Computed values

According to DD-RSH-CAM, a vacancy on the I sublattice (V$_{I}$) in thorium nitride iodide (ThNI) (space group P4/nmm, #129) (remark: further charges may be stable) has a (+/0) level relative to the valence band maximum of 3.28 eV, a (+/0) level's depth below the conduction band minimum of 1.01 eV, a (0/-) level relative to the valence band maximum of 3.90 eV and a (0/-) level's depth below the conduction band minimum of 0.40 eV.
At the r²SCAN with HSE06 band edges level, a substitutional F impurity at the O site (F$_{O}$) in praseodymium indate perovskite (4c position, (x, y, z) = (0.45, 0.25, 0.62)) (remark: 4f levels left out) shows a (+/0) level relative to the valence band maximum of 4.19 eV and a (+/0) level's depth below the conduction band minimum of 0.01 eV.
According to DFT-HSE06, a substitutional Mg impurity at the Al site (Mg$_{Al}$) in ordered Ga$_{1.5}$Al$_{0.5}$O$_3$ (space group R$\bar{3}$, #148) (remark: further charges may be stable) has a (+/-) level relative to the valence band maximum of 0.76 eV and a (+/-) level's depth below the conduction band minimum of 4.53 eV.
According to DFT-HSE06, a substitutional Cl impurity at the O site (Cl$_{O}$) in barium yttrium oxide (BaY$_2$O$_4$) (space group Pnma, #62) (4c position, (x, y, z) = (0.38, 0.25, 0.52)) has a (+/0) level relative to the valence band maximum of 4.82 eV and a (+/0) level's depth below the conduction band minimum of 0.03 eV.
According to DD-RSH-CAM, a H interstitial defect (H$_{i}$) in indium tellurate (In$_2$TeO$_6$) (space group P321, #150) has a (+/0) level relative to the valence band maximum of 4.40 eV and a (+/0) level's depth below the conduction band minimum of 0.03 eV.
According to DFT-HSE06, Al on Si's site in La2Si2O7 (space group C2/m) has a (+/0) level relative to the valence band maximum of 0.45 eV, a (+/0) level's depth below the conduction band minimum of 5.77 eV, a (0/-) level relative to the valence band maximum of 0.94 eV and a (0/-) level's depth below the conduction band minimum of 5.28 eV.
At the r²SCAN with HSE06 band edges level, N on O's site in LaZnPO (space group P4/nmm) shows a (0/-) level relative to the valence band maximum of 0.02 eV and a (0/-) level's depth below the conduction band minimum of 1.42 eV.
At the r²SCAN with HSE06 band edges level, a substitutional Nd impurity at the Y site (Nd$_{Y}$) in yttrium silver gallium sulfide YAg$_2$GaS$_4$ (space group P1, #1) (on the 1a site, fractional coordinates 0.86, 0.08, 0.44) (remark: 4f levels left out) shows a (+/0) level relative to the valence band maximum of 0.12 eV and a (+/0) level's depth below the conduction band minimum of 1.64 eV.
At the DFT-HSE06 level, a substitutional S impurity at the P site (S$_{P}$) in zinc blende aluminum phosphide (remark: further charges may be stable) shows a (+/0) level relative to the valence band maximum of 2.24 eV and a (+/0) level's depth below the conduction band minimum of 0.05 eV.
According to PBE0, a Si–Si defect pair (Si$_{Hf}$–Si$_{Hf}$) in hafnium oxide (HfO$_2$) (space group Pca2$_1$, #29) (remark: the host may rearrange around Si_Hf–Si_Hf(+2)) has a (2+/+) level relative to the valence band maximum of 1.03 eV.
According to DFT-HSE06, a F–Cd defect pair (F$_{i}$–Cd$_{Ga}$) in wurtzite gallium nitride (remark: Cd_Ga–F_i(+1) can rearrange into a lower defect; Cd_Ga–F_i can rearrange into a lower defect) has a (+/0) level relative to the valence band maximum of 0.24 eV and a (+/0) level's depth below the conduction band minimum of 2.96 eV.
According to DD-RSH-CAM, a substitutional N impurity at the S site (N$_{S}$) in lithium cadmium tin sulfide Li$_2$CdSnS$_4$ (space group Pmn2$_1$, #31) (on the 2a site, fractional coordinates 0, 0.68, 0.63) has a (3+/2+) level relative to the valence band maximum of 0.60 eV, a (3+/2+) level's depth below the conduction band minimum of 3.30 eV, a (0/-) level relative to the valence band maximum of 2.14 eV and a (0/-) level's depth below the conduction band minimum of 1.76 eV.